HfO₂:Si (Pca2₁, Si on 6.25% of cation sites) ((111) film, -2% biaxial strain, Hf₃₀Si₂O₆₄ SQS cell, single domain, axis 1 = long axis, axis 3 ∥ P (fluorite reference)) was studied in r2SCAN+rVV10 (remark: not checked against measurements), where its piezoelectric constant d33,f of a clamped film (along its normal) equals -8.47 pm/V.

Y-doped wurtzite Zn₀.₆₇Mg₀.₃₃O with Y on 12.5% of cation sites and charge-compensating vacancies on 6.25% of cation sites (stress-free, Zn₂₃Mg₁₆Y₆O₄₈ SQS supercell, one configuration, monodomain) was studied in r2SCAN+rVV10 (remark: this method missed its lab check), where its piezoelectric constant d33,f of a clamped film (along c) equals 11.05 pm/V.

Y,Ta-codoped polar orthorhombic Hf₀.₅Zr₀.₅O₂ (Pca2₁) with 6.25% Y and 6.25% Ta on the cation sites ((001) film, +2% biaxial strain, Hf₁₄Zr₁₄Y₂Ta₂O₆₄ SQS cell, single domain, axis 1 = long axis, axis 3 ∥ P (fluorite reference)) was studied in GGA-PBEsol (remark: not checked against measurements), where its piezoelectric constant d33,f of a clamped film (along its normal) equals -6.52 pm/V.

La,Nb-codoped polar orthorhombic ZrO₂ (Pca2₁) with 6.25% La and 6.25% Nb on the cation sites ((001) film, 0% biaxial strain, Zr₂₈La₂Nb₂O₆₄ SQS cell, single domain, axis 1 = long axis, axis 3 ∥ P (fluorite reference)) was studied in GGA-PBEsol (remark: not checked against measurements), where its piezoelectric constant d33,f of a clamped film (along its normal) equals -5.37 pm/V.

Mg-substituted polar orthorhombic HfO₂ with Mg on 3.12% of cation sites and 1.56% of the O sites vacant to compensate it ((111) film, -3% biaxial strain, Hf₃₁MgO₆₃ SQS cell, single domain, axis 1 = long axis, axis 3 ∥ P (fluorite reference)) was studied in r2SCAN+rVV10 (remark: not checked against measurements), where its piezoelectric constant d33,f of a clamped film (along its normal) equals -3.23 pm/V.

Within DFT-LDA, Mg-substituted polar orthorhombic HfO₂ with Mg on 6.25% of cation sites and 3.12% of the O sites vacant to compensate it ((001) film, 0% biaxial strain, Hf₃₀Mg₂O₆₂ SQS cell, single domain, axis 1 = long axis, axis 3 ∥ P (fluorite reference)) (remark: not checked against measurements) is found to have a piezoelectric constant d33,f of a clamped film (along its normal) of -2.22 pm/V.

Within r2SCAN+rVV10, Nd-substituted polar orthorhombic HfO₂ with Nd on 6.25% of cation sites and 1.56% of the O sites vacant to compensate it ((111) film, -2% biaxial strain, Hf₃₀Nd₂O₆₃ SQS cell, single domain, axis 1 = long axis, axis 3 ∥ P (fluorite reference)) (remark: not checked against measurements) is found to have a piezoelectric constant d33,f of a clamped film (along its normal) of -4.35 pm/V.

Sc-doped wurtzite GaN with Sc on 8.33% of cation sites (single-domain (0001) epitaxial film, +3% biaxial strain, alloy modeled by one Ga₄₄Sc₄N₄₈ SQS) was studied in GGA-PBEsol (remark: the same calculation in r2SCAN+rVV10 missed its lab check), where its piezoelectric constant d33,f of a clamped film (along its normal) equals 5.35 pm/V.